First-principles data

A-La$_{2}$O$_{3}$, F-N pair (FO–NO), charge -1, spin 1/2, on the O site with 6 La at a mean 2.73 Å and the O site with 4 La at a mean 2.39 Å, about Cs symmetry, nucleus: La with 1 N at 2.33 Å, 5 O at 2.35 to 2.89 Å and 1 F at 2.82 Å, 3.73 Å from the atom with the most spin, mean of 2 alike / r2SCAN on HSE06 geometries (remark: hardly checked against measurements for such a metal; this charge is never the stable one; the defect's images may have set the spin's place; the orbital term is left out, and may be large; the isotropic part lacks core polarization) / isotropic ¹³⁹La hyperfine coupling a: -11.4 MHz / axial ¹³⁹La hyperfine coupling b (A∥ = a + 2b): 1.91 MHz